a free-standing (101) film of 6 cation layers cut from polar orthorhombic (Pca21) ZrO2, polar axis c, with 3 H2O taken up on each face and 1 × (H⁺ taken off on the positive face and H⁺ added on the negative face) per 37 Å² cell by PBEsol on r2SCAN+rVV10 geometries (remark: not checked against measurements) → E_surf (mean of both faces, relative to the crystal and free H2O at 0 K) -0.17 J/m2, ΔE vs. bulk m-phase (P21/c) and free H2O at 0 K -14.6 meV per cation, bulk energy difference ΔE, parent phase minus monoclinic (P21/c) phase 52.3 meV per cation, change in total energy per cell when the adsorbate-free film takes up H2O (negative if stabilizing) -8.672 eV
isolated slab with 5 metal-atom layers built from bulk P42/nmc HfO2 in the (101) orientation, indexed with a = 3.6 Å, b = 3.6 Å, c = 5.2 Å, (1×2) surface cell, unpassivated by r2SCAN on r2SCAN+rVV10 geometries (remark: not checked against measurements; it may have no barrier to the lower form; only metastable) → E_surf (mean of both faces) 1.30 J/m2, energy above the bulk monoclinic (P21/c) polymorph 509.0 meV per cation, absolute vacuum-level difference between the two surfaces 0.01 eV